wurtzite CdSe [P63mc] by PW91 => bulk modulus K 46 GPa [experiment: bulk modulus = 53 GPa]
FeScO3 [R32], at 4 GPa by DFT-PBEsol => mean atomic volume 10.4 A^3/atom